{"formula": "amorphous WO3, OH coverage 4.1 nm⁻² (native WOx model)", "case": "MoCl5 adsorbed on a full inhibitor layer of trimethoxy(propyl)silane (bound by Si(nPr)(OMe)3 + H* → SiC5H13O2* + CH4O; 2.0 per nm²), supercell area of 1.46 nm²", "xc": "transition-state theory on HSE06-D3(BJ)//r²SCAN+rVV10", "remark": "not checked against measurements; one patch of a glass that a learned potential made; with estimated vibrations", "decadic logarithm of the molecular desorption rate constant in s⁻¹ at 250 °C": 11.5, "decadic logarithm of the molecular desorption rate constant in s⁻¹ at 400 °C": 12.6}
{"formula": "TiN (100), bare", "case": "(1,3-cyclohexadiene)(p-cymene)ruthenium adsorbed on a full inhibitor layer of acetylacetone (enol) (bound by Hacac → C5H7O2* + ½ H2; 3.4 per nm²), less one molecule per cell,, supercell area of 1.78 nm²", "xc": "transition-state theory on optB88-vdW//r²SCAN+rVV10", "remark": "not checked against measurements; its electronic state is in doubt; with estimated vibrations", "decadic logarithm of the molecular desorption rate constant in s⁻¹ at 150 °C": 10.3, "decadic logarithm of the molecular desorption rate constant in s⁻¹ at 250 °C": 12.0, "decadic logarithm of the molecular desorption rate constant in s⁻¹ at 350 °C": 13.1}
{"formula": "clean Mo(110) surface", "case": "(tert-butylimido)tris(dimethylamido)tantalum adsorbed on a full inhibitor layer of butanethiol (bound by BuSH → C4H9S* + ½ H2; 5.9 per nm²), supercell area of 1.54 nm²", "xc": "transition-state theory on optB88-vdW//r²SCAN+rVV10", "remark": "not checked against measurements; with estimated vibrations", "decadic logarithm of the molecular desorption rate constant in s⁻¹ at 150 °C": 11.0, "decadic logarithm of the molecular desorption rate constant in s⁻¹ at 250 °C": 12.7}
{"formula": "clean W(110) surface", "case": "HfCl4 adsorbed on a full inhibitor layer of (3-aminopropyl)triethoxysilane (bound by APTES → SiC7H18NO2* + C2H5O*; 1.3 per nm²), supercell area of 1.48 nm²", "xc": "transition-state theory on rev-vdW-DF2//r²SCAN+rVV10", "remark": "not checked against measurements; the adsorbed precursor has a lower state, perhaps behind a barrier; the reference layer relaxed to a lower form; with estimated vibrations", "decadic logarithm of the molecular desorption rate constant in s⁻¹ at 150 °C": 12.4}
{"formula": "clean Cu(111) surface", "case": "bis(cyclopentadienyl)dimethylhafnium adsorbed on a full inhibitor layer of 3-hexyne (bound by hexyne → C6H9* + ½ H2; 2.7 per nm²), supercell area of 1.48 nm²", "xc": "transition-state theory on r²SCAN+rVV10", "remark": "not checked against measurements; with estimated vibrations", "decadic logarithm of the molecular desorption rate constant in s⁻¹ at 150 °C": 12.2}
{"formula": "H–Si(110) (every top-layer Si singly H-terminated)", "case": "methoxo(methyl)bis(methylcyclopentadienyl)hafnium adsorbed, supercell area of 1.25 nm²", "xc": "transition-state theory on optB88-vdW//r²SCAN+rVV10", "remark": "not checked against measurements", "decadic logarithm of the molecular desorption rate constant in s⁻¹ at 150 °C": 9.6, "decadic logarithm of the molecular desorption rate constant in s⁻¹ at 250 °C": 11.3, "decadic logarithm of the molecular desorption rate constant in s⁻¹ at 350 °C": 12.4, "decadic logarithm of the molecular desorption rate constant in s⁻¹ at 450 °C": 13.1}
{"formula": "clean Ru(0001) surface", "case": "(cyclopentadienyl)tris(dimethylamido)hafnium adsorbed on a full inhibitor layer of octylphosphonic acid (bound by OctPO3H2 → PC8H18O3* + ½ H2; 5.7 per nm²), less one molecule per cell,, supercell area of 1.57 nm²", "xc": "transition-state theory on optB88-vdW//r²SCAN+rVV10", "remark": "not checked against measurements; the reference layer relaxed to a lower form; with estimated vibrations", "decadic logarithm of the molecular desorption rate constant in s⁻¹ at 150 °C": 8.4, "decadic logarithm of the molecular desorption rate constant in s⁻¹ at 250 °C": 10.5, "decadic logarithm of the molecular desorption rate constant in s⁻¹ at 350 °C": 11.8}
{"formula": "clean Pt(111) surface", "case": "H2 adsorbed on a full inhibitor layer of pyridine (bound by pyridine → C5H4N* + ½ H2; 4.2 per nm²), supercell area of 1.67 nm²", "xc": "transition-state theory on optB88-vdW//r²SCAN+rVV10", "remark": "r2SCAN+rVV10 missed its lab check on layers' densities and losses", "decadic logarithm of the molecular desorption rate constant in s⁻¹ at 150 °C": 12.9, "decadic logarithm of the molecular desorption rate constant in s⁻¹ at 250 °C": 12.8, "decadic logarithm of the molecular desorption rate constant in s⁻¹ at 350 °C": 12.8, "decadic logarithm of the molecular desorption rate constant in s⁻¹ at 450 °C": 12.7}
{"formula": "hydrogen-passivated Si0.5Ge0.5(100)-(2×1) surface with a single H on every dimer atom", "case": "(cyclopentadienyl)tris(dimethylamido)hafnium adsorbed, supercell area of 1.22 nm²", "xc": "transition-state theory on r²SCAN+rVV10", "remark": "not checked against measurements; one random arrangement of the alloy", "decadic logarithm of the molecular desorption rate constant in s⁻¹ at 150 °C": 12.1}
{"formula": "OH-covered m-HfO2(-111) (terminal hydroxyls: 2.3 nm⁻², bridging hydroxyls: 2.3 nm⁻²)", "case": "tetrakis(dimethylamido)hafnium adsorbed on a full inhibitor layer of (dimethylamino)trimethylsilane (bound by SiMe3(NMe2) + H* → SiC3H9* + C2H7N; 3.1 per nm²), supercell area of 1.31 nm²", "xc": "transition-state theory on optB88-vdW//r²SCAN+rVV10", "remark": "not checked against measurements; with estimated vibrations", "decadic logarithm of the molecular desorption rate constant in s⁻¹ at 150 °C": 9.7, "decadic logarithm of the molecular desorption rate constant in s⁻¹ at 250 °C": 11.5, "decadic logarithm of the molecular desorption rate constant in s⁻¹ at 350 °C": 12.7}
{"formula": "disordered RuO2 layer on Ru(0001), with 3.8 OH per nm² (a model of ruthenium's native oxide), carrying the product of MoCl5 → MoCl4* + Cl*", "case": "H2 adsorbed, supercell area of 1.57 nm²", "xc": "transition-state theory on optB88-vdW//r²SCAN+rVV10", "remark": "not checked against measurements; a structure isn't fully relaxed; its electronic state is in doubt; one patch of a glass that a learned potential made; the precursor's own reaction is doubtful", "decadic logarithm of the molecular desorption rate constant in s⁻¹ at 150 °C": 12.8, "decadic logarithm of the molecular desorption rate constant in s⁻¹ at 250 °C": 12.8, "decadic logarithm of the molecular desorption rate constant in s⁻¹ at 350 °C": 12.7, "decadic logarithm of the molecular desorption rate constant in s⁻¹ at 450 °C": 12.7}
{"formula": "bare C54 TiSi2(001) surface", "case": "H2O adsorbed on a full inhibitor layer of pyridine (bound by pyridine → C5H4N* + H*; 3.8 per nm²), supercell area of 1.57 nm²", "xc": "transition-state theory on optB88-vdW//r²SCAN+rVV10", "remark": "r2SCAN+rVV10 missed its lab check on layers' densities and losses; the slab has a lower form", "decadic logarithm of the molecular desorption rate constant in s⁻¹ at 150 °C": 12.7}
{"formula": "hydroxylated monoclinic ZrO2(-111), with 4.5 bridging OH per nm², carrying the product of O-H* + Ru(EtCp)(NC4H4) → O-Ru(EtCp)* + pyrrole", "case": "H2 adsorbed, supercell area of 1.33 nm²", "xc": "transition-state theory on ωB97M-V//r²SCAN+rVV10", "remark": "not checked against measurements; the precursor's own reaction is doubtful", "decadic logarithm of the molecular desorption rate constant in s⁻¹ at 150 °C": 12.8, "decadic logarithm of the molecular desorption rate constant in s⁻¹ at 250 °C": 13.0}
{"formula": "H-terminated Ge(100)-(2×1), one H per surface dimer atom", "case": "tetrakis(dimethylamido)hafnium adsorbed, supercell area of 1.28 nm²", "xc": "transition-state theory on HSE06-D3(BJ)//r²SCAN+rVV10", "remark": "not checked against measurements", "decadic logarithm of the molecular desorption rate constant in s⁻¹ at 150 °C": 10.1, "decadic logarithm of the molecular desorption rate constant in s⁻¹ at 250 °C": 11.8, "decadic logarithm of the molecular desorption rate constant in s⁻¹ at 350 °C": 12.9}
{"formula": "hydroxylated wurtzite ZnO(0001), with 5.6 bridging OH per nm²", "case": "MoO2Cl2 adsorbed on a full inhibitor layer of aniline (bound by aniline + OH* → C6H6N* + H2O; 4.9 per nm²), less one molecule per cell,, 1.44 nm² cell", "xc": "transition-state theory on HSE06-D3(BJ)//r²SCAN+rVV10", "remark": "not checked against measurements; the polar slab has an unscreened field; with estimated vibrations", "decadic logarithm of the molecular desorption rate constant in s⁻¹ at 250 °C": 11.5, "decadic logarithm of the molecular desorption rate constant in s⁻¹ at 400 °C": 13.1}
{"formula": "Cu2O(100) with 5.6 bridging OH per nm² (a model of copper's native oxide), carrying the product of O-H* + Ru(EtCp)(NC4H4) → O-Ru(EtCp)* + pyrrole", "case": "H2 adsorbed, supercell area of 1.43 nm²", "xc": "transition-state theory on rev-vdW-DF2//r²SCAN+rVV10", "remark": "not checked against measurements; the precursor's own reaction is doubtful", "decadic logarithm of the molecular desorption rate constant in s⁻¹ at 350 °C": 13.1, "decadic logarithm of the molecular desorption rate constant in s⁻¹ at 450 °C": 13.1}
{"formula": "β-Si3N4(0001) with 6.0 OH and 6.0 NH per nm², carrying the product of O-H* + Ru(cymene)(chd) → O-Ru(cymene)(chd·H)*", "case": "H2 adsorbed, supercell area of 1.50 nm²", "xc": "transition-state theory on ωB97M-V//r²SCAN+rVV10", "remark": "not checked against measurements; the slab has a lower form", "decadic logarithm of the molecular desorption rate constant in s⁻¹ at 150 °C": 12.9, "decadic logarithm of the molecular desorption rate constant in s⁻¹ at 250 °C": 13.0, "decadic logarithm of the molecular desorption rate constant in s⁻¹ at 350 °C": 13.0, "decadic logarithm of the molecular desorption rate constant in s⁻¹ at 450 °C": 13.0}
{"formula": "amorphous SiO2 with 4.1 OH/nm²", "case": "tetrakis(dimethylamido)molybdenum adsorbed on a full inhibitor layer of bis(dimethylamino)dimethylsilane (bound by SiMe2(NMe2)2 + H* → SiC4H12N* + C2H7N; 2.1 per nm²), supercell area of 1.45 nm²", "xc": "transition-state theory on optB88-vdW//r²SCAN+rVV10", "remark": "not checked against measurements; one patch of a glass that a learned potential made; the slab has a lower form; with estimated vibrations", "decadic logarithm of the molecular desorption rate constant in s⁻¹ at 150 °C": 9.3, "decadic logarithm of the molecular desorption rate constant in s⁻¹ at 250 °C": 11.1, "decadic logarithm of the molecular desorption rate constant in s⁻¹ at 350 °C": 12.3}
{"formula": "non-crystalline Ta2O5 with 4.7 OH nm⁻², on which O-H* + MoOCl4 → O-MoOCl3* + HCl has taken place", "case": "H2 adsorbed, supercell area of 1.27 nm²", "xc": "transition-state theory on ωB97M-V//r²SCAN+rVV10", "remark": "not checked against measurements; one patch of a glass that a learned potential made; the precursor's own reaction is doubtful; the slab has a lower form", "decadic logarithm of the molecular desorption rate constant in s⁻¹ at 150 °C": 12.9, "decadic logarithm of the molecular desorption rate constant in s⁻¹ at 250 °C": 12.9, "decadic logarithm of the molecular desorption rate constant in s⁻¹ at 350 °C": 12.9, "decadic logarithm of the molecular desorption rate constant in s⁻¹ at 450 °C": 12.9}
{"formula": "NiAl (110), bare", "case": "HfCl4 adsorbed on a full inhibitor layer of aniline (bound by aniline → C6H6N* + ½ H2; 4.3 per nm²), less one molecule per cell,, supercell area of 0.92 nm²", "xc": "transition-state theory on optB88-vdW//r²SCAN+rVV10", "remark": "not checked against measurements; with estimated vibrations", "decadic logarithm of the molecular desorption rate constant in s⁻¹ at 350 °C": 11.3}
{"formula": "clean Co(0001) surface", "case": "dicarbonyl(cyclopentadienyl)cobalt adsorbed on a full inhibitor layer of acetylacetone (enol) (bound by Hacac → C5H7O2* + ½ H2; 2.7 per nm²), supercell area of 1.47 nm²", "xc": "transition-state theory on rev-vdW-DF2//r²SCAN+rVV10", "remark": "not checked against measurements; with estimated vibrations", "decadic logarithm of the molecular desorption rate constant in s⁻¹ at 150 °C": 12.9}
{"formula": "clean distorted cubic-phase TaN(100)", "case": "HfCl4 adsorbed on a full inhibitor layer of 3-hexyne (bound by hexyne → C6H9* + ½ H2; 3.2 per nm²), supercell area of 1.54 nm²", "xc": "transition-state theory on rev-vdW-DF2//r²SCAN+rVV10", "remark": "not checked against measurements; its electronic state is in doubt; the ideal slab's distortion is peculiar to this cell; with estimated vibrations", "decadic logarithm of the molecular desorption rate constant in s⁻¹ at 150 °C": 12.8}
{"formula": "wurtzite CoO(0001) with 5.7 bridging OH per nm² (a model of native cobalt oxide)", "case": "MoO2Cl2 adsorbed on a full inhibitor layer of butanethiol (bound by BuSH + OH* → C4H9S* + H2O; 5.7 per nm²), less one molecule per cell,, supercell area of 1.40 nm²", "xc": "transition-state theory on r²SCAN+rVV10", "remark": "not checked against measurements; it binds more strongly between the inhibitors; rates may be too high at low temperature; with estimated vibrations", "decadic logarithm of the molecular desorption rate constant in s⁻¹ at 250 °C": 12.9}
{"formula": "SiC (4H polytype, (0001) surface, one H bound to each top Si)", "case": "tetrakis(ethylmethylamido)hafnium adsorbed, supercell area of 1.56 nm²", "xc": "transition-state theory on HSE06-D3(BJ)//r²SCAN+rVV10", "remark": "not checked against measurements; on the hexagonally stacked one of this polytype's two terraces", "decadic logarithm of the molecular desorption rate constant in s⁻¹ at 150 °C": 9.9, "decadic logarithm of the molecular desorption rate constant in s⁻¹ at 250 °C": 11.7, "decadic logarithm of the molecular desorption rate constant in s⁻¹ at 350 °C": 12.8}